First-principles data

| Crystal | Symmetry | Case | Method | Remark | Result |
|---|---|---|---|---|---|
| monoclinic sodium zinc orthophosphate (NaZnPO4) | P21/c, #14 | Mn substitutional on Zn | r2SCAN with HSE06 band edges | - | unpaired electrons (charge +2) 3; unpaired electrons (charge +1) 4; unpaired electrons (charge 0) 5 |
| tetragonal BeCN2 | I-42d, #122 | Mg substitutional on Be, μi fixed by the host's decomposition phases | r2SCAN with HSE06 band edges | further charges may be stable | formation energy with Fermi level at valence band top (charge 0) 0.67 eV |